Calculated properties

Crystal  System  Theory  Remark  Result
hydroxylated α-cristobalite SiO2(101) (single silanols, 4.9 OH/nm²)  Cl atom (in Cl3GeH2HfO3; bonded to Hf; accepting an H bond from O; one of 3 alike) of the adsorbed product of the step Ge-O-H* + HfCl4 → Ge-O-HfCl3* + HCl (earlier: GeCl4 binds at O-H and loses Cl as HCl, then H2O replaces the grafted group's Cl with OH, releasing HCl (three times)), surface concentration Γ = 0.61 nm⁻²  r2SCAN on r2SCAN+rVV10 geometries  the product may have lower forms  Bader charge of Cl (ground state) -0.66 e; Bader charge of Cl (with the core hole, counting its charge) 0.07 e; adsorbate's gain of Bader electrons with the core hole (which overstates the charge transfer) 0.11; range of the initial-state Cl 2p3/2 shifts over the like atoms (highest less lowest) 0.12 eV
a-Al2O3 (7.2 OH/nm²)  Cl atom (bonded to Nb; one of 5 alike) of intact adsorbed NbCl5, surface concentration Γ = 0.90 nm⁻²  r2SCAN on r2SCAN+rVV10 geometries  one small patch, and a learned potential made the glass; the surface is metastable, as it has a lower form  Bader charge of Cl (ground state) -0.51 e; Bader charge of Cl (with the core hole, counting its charge) 0.09 e; adsorbate's gain of Bader electrons with the core hole (which overstates the charge transfer) 0.14; range of the initial-state Cl 2p3/2 shifts over the like atoms (highest less lowest) 0.39 eV
Mo(110) with one threefold-site O atom per two top-layer Mo atoms (2×1 periodicity)  Cl atom (in Cl4Ta; bonded to Ta; one of 2 alike) of reacted TaCl5 (split into Cl4Ta (on Mo and O) and Cl (on Mo)), surface concentration Γ = 0.89 nm⁻²  r2SCAN on r2SCAN+rVV10 geometries  other products may be lower  Bader charge of Cl (ground state) -0.54 e; Bader charge of Cl (with the core hole, counting its charge) 0.04 e; adsorbate's gain of Bader electrons with the core hole (which overstates the charge transfer) 0.79; range of the initial-state Cl 2p3/2 shifts over the like atoms (highest less lowest) 0.06 eV
pristine Cu(111)  Cl atom (in ClH2Si; bonded to Si) of reacted SiH3Cl (split into ClH2Si (on Cu) and H (on Cu)), surface concentration Γ = 1.14 nm⁻²  r2SCAN on r2SCAN+rVV10 geometries  other products may be lower  Bader charge of Cl (ground state) -0.74 e; Bader charge of Cl (with the core hole, counting its charge) -0.09 e; adsorbate's gain of Bader electrons with the core hole (which overstates the charge transfer) 0.62